compound; case; method; remark; nuclear quadrupole coupling constant C_Q of ¹⁷O [MHz]; asymmetry parameter of the nuclear quadrupole interaction
amorphous InGaZnO4 (cooled at 270 K/ps); O atom (bonded to 2 In and 1 Zn at 1.90 to 2.13 Å), defect-free, quenched sample 4; r2SCAN meta-GGA; "such values missed their lab check; a learned potential made the glass"; 4.19; 0.25